Computed values

Crystal; Space group; System; expt.; Method; Remark; Result
BiSb₃S₃Te₃; Cm; sheet, 2-layer-thick film; -; revPBE+D3(BJ); doubtful; valence band maximum below the vacuum level 5.72 eV
wurtzite MgO(101̄0) surface; -; 11.4-Å-thick slab; MgO (Fm-3m): ionisation energy = 6.7 eV (MIES); PBEsol; -; valence band maximum below the vacuum level 5.47 eV
Co; Fm-3m; (001) surface, 19.1 Å film; Co (Fm-3m): mean surface energy = 2.282 J/m² (high temperature, near melting point); PET-OMat-S (machine-learned potential); -; surface energy per unit area 2.60 J/m²
ZrAl3; -; (100) film, about 8 Å thick, with Ag for the outermost Al; -; PBE; -; calculated bandgap 0.00 eV
Bi₂Sr₄O(100) surface; I4/mmm; 5.1-Å-thick slab; -; PBEsol; -; valence band maximum below the vacuum level 2.59 eV
Na3Cl2Br; I4/mmm; (110) surface, 11.4 Å film; -; LDA; -; electron affinity (EA) 2.34 eV
MnPS₃; -; sheet; -; PBEsol; not the ground state; "cell length a 5.921 angstrom; average nearest-neighbor distance ⟨dNN⟩ 2.143 angstrom; thickness t measured between outermost atomic centres 3.170 angstrom; mean nearest-neighbour (NN) distance of phosphorus for a coordination number of 4 2.085 angstrom"
LiFeP; P4/nmm; neutral Li vacancy, 24-atom cell; -; LDA; -; average DOS within approximately ±0.4 eV of the Fermi level 0.693 states/eV per atom
NiCoO₄; P2/m; sheet, 3-layer-thick film; -; LDA; -; WF 8.07 eV
O3-NaCoO2; R-3m; (11-20) surface, 7.2 Å film; -; HSE06; -; calculated direct gap Eg,dir 2.423 eV
Ni₃CoB₂(110) surface; Fmm2; 7.3-Å-thick slab; -; PBE; -; WF 4.80 eV
spinel WNa₂O₄; -; V_W (q = 0) center, 56-atom cell, chemical potentials of the pure elements; -; PBEsol; doubtful; E_f 17.47 eV